Computed values

crystal & symmetry & case & functional & remark & result \\
\hline
polar orthorhombic (Pca21) ZrO2 with Se on 1.56% of the anion sites & - & stress-free, Zr32O63Se cell, uniform polarization reversal through the tetragonal structure & r²SCAN+rVV10 & not checked against measurements; the tetragonal structure is distorted & switching barrier E_b 57.0 meV per formula unit; energy difference between the reversed and initial states at fixed dopant positions 0.0 meV per formula unit; P_s = ΔP/2 along the c axis 56.2 μC cm⁻² \\
zinc-blende GaP & - & migration of the vanadium interstitial, path: the lowest for long-range travel, charge 0 & PBEsol & not checked against measurements & lowest principal value of the elastic dipole difference, saddle point minus orientation-averaged ground state (positive = expansive) 1.7 eV; middle eigenvalue of ΔP = P_saddle − ⟨P_ground state⟩, with ⟨ ⟩ the average over orientations (positive for lattice expansion) 6.2 eV; largest eigenvalue of ΔP_ij = P_ij(saddle) − ⟨P_ij(ground state)⟩ averaged over orientations (positive for lattice expansion) 6.2 eV \\
diamond-cubic Ge & Fd-3m & Al on Ge's site next to N on Ge's site, net spin 1 μB at charge -1 and 0 μB at charge -2 & HISS & one charge is never the lowest (negative U); such values missed their lab check & vertical excitation energy from the defect level to the CBM, initial charge state -2 0.71 eV; photon energy of vertical emission on hole capture at charge -2, if radiative 0.35 eV \\
2H-WSe2 & - & pair made of a Se vacancy defect and a Re-on-W substitution, polytype 2H, measured unit-cell dimensions, charge q = -1 & r²SCAN & such values missed their lab check, which had only other elements & initial-state chemical shift of the Se 3d binding energy with respect to the defect-free host, averaged over 2 atoms located 4.1 Å from the center of the defect -0.48 eV; initial-state chemical shift of the W 4f binding energy with respect to the defect-free host, averaged over 2 atoms located 4.2 Å from the center of the defect -0.31 eV; initial-state chemical shift of the Se 3d binding energy with respect to the defect-free host, averaged over 2 atoms located 4.2 Å from the center of the defect -0.41 eV \\
aqueous-phase reaction of F⁻/NH4⁺ with the low-k OSG model cluster Si(OSiH3)(CH3)2–OSiH3 that breaks the Si–O bond & - & 3 additional explicit water molecules, 1 M preassociated etchant, associative pathway & PBE0-D3(BJ)/SMD//B3LYP-D4 & this method missed its lab check & G(reactant complex) − G(separated reactants) at 25 °C 33.5 kJ/mol; ΔG of TS1 for Si-F bond formation at 25 °C with respect to the separate reactants 70.2 kJ/mol; Gibbs free energy of the intermediate (adduct) relative to the separated reactants at 25 °C 68.4 kJ/mol; Gibbs energy of the Si–O cleavage transition state (TS2) at 25 °C measured from the reactants at infinite separation 80.8 kJ/mol; G_rel of the product complex (25 °C, reference: infinitely separated reactants) 51.3 kJ/mol \\
diffusion of the pair of substitutional P and a vacancy on Rh sites along the Σ5 (310)[001] symmetric tilt grain boundary in CsCl-type RhAl & - & - & r²SCAN & not checked against measurements & migration barrier along [001] 2.03 eV \\
TiSi2 & Cmcm & neutral Ti vacancy defect & PBEsol on r²SCAN geometries & not checked against measurements & E_form vs. elemental bulk Ti 2.94 eV \\
reaction Rh(C2H4)2(Cp)* → Rh(cyclo[CCHCHCHCH])(C2H4)2* + H* on Rh(111) precovered with 7.6 CO per nm² & - & slab area 1.57 × 10⁻¹⁴ cm² per cell & RPBE//rev-vdW-DF2 & the reactant is unbound in this method, so this means little & forward barrier E_a,fwd, referenced to the adsorbed reactant 0.82 eV \\
gas-phase protonolysis TS for Sn(CH3)4 + CH3SH → Sn(CH3S)(CH3)3 + CH4 & - & singlet pathway & ωB97X-D3(BJ) & - & absolute value of the imaginary frequency 1392 cm-1; Hirshfeld charge of the first reactant fragment 0.18 e \\
HfO2 & Pca21 & Y on Hf's site next to interstitial H, charge +1, spin 1/2, about C1 symmetry, nucleus: Hf with 7 O at 2.05 to 2.22 Å, 2.15 Å from the atom with the most spin & HSE06 & the electron may be partly the host's own; the isotropic part lacks core polarization & smallest-magnitude principal value of the ¹⁷⁷Hf hyperfine tensor -20.1 MHz; ¹⁷⁷Hf A-tensor eigenvalue of intermediate magnitude -21.6 MHz; ¹⁷⁷Hf A-tensor eigenvalue of largest magnitude -22.9 MHz \\
wurtzite ZnO with Ca on 41.7% of the cation sites & - & stress-free, one quasi-random Zn28Ca20O48 cell, uniform polarization reversal through the layered hexagonal structure & HSE06 on r²SCAN+rVV10 geometries & not checked against measurements & switching barrier E_b 40.2 meV per formula unit \\
gaseous BMe2(OH2) & - & name: aquadimethylboron & binary-encounter-Bethe (BEB) theory on G0W0 levels//ωB97X-D3(BJ) & this method missed its lab check & σ_max (total electron-impact ionization) 12.1 Å² \\